Calculated properties

ordered MgHfPt$_2$Sb$_{0.5}$As$_{1.5}$ [C2]
functional: optB88-vdW
remark: doubtful: it includes the strain energy of another functional's geometry
mixing energy relative to MgHfPt$_2$Sb$_2$ and MgHfPt$_2$As$_2$ in the I$\bar{4}$2d structure: 11.47 meV atom⁻¹